First-principles data

PBE+D3(BJ) gives trigonal ordered WS1.75Se0.25 (P3m1) (+5.4% shear deformation between [1-100] and [0001]) (remark: doubtful: the k-points may have missed a band edge, or a crossing of bands) a calculated band gap of 0.74 eV. PET-OMat-S (machine-learned potential) gives orthorhombic MoO5W (Amm2) a volume of 14.1 Å³ per atom. PBE gives tetragonal Br6K2Sn (P4/mnc) an energy of formation of -1.28 eV per atom. When Br6K2Sn (phase not stated) is measured, the formation enthalpy is -1.4026 eV/atom (298 K). PBEsol gives RuIr (P4/mmm) (+2.25% shear strain between [001] and [110]) (remark: without LO-TO splitting) a top optical phonon of 191 cm⁻¹. PBEsol predicts that orthorhombic C7Ta6Zr (Immm) has an energy of formation of -0.73 eV per atom. PBEsol gives Ti2CSi (R-3m) (+1.5% biaxial strain in the (10-10) plane) a calculated band gap of 0.00 eV. HSE06@PBE predicts that 2H-MoTe2 (P63/mmc) (-1% biaxial strain in the (0001) plane) has a calculated band gap of 1.15 eV. In the lab, unstrained MoTe2 (P63/mmc) shows a band gap of 1.0 eV (single crystal, resistivity versus temperature). PBEsol+U predicts that Cs3MgBr5 (I4/mcm) has a mean electron mass of 0.34 electron masses.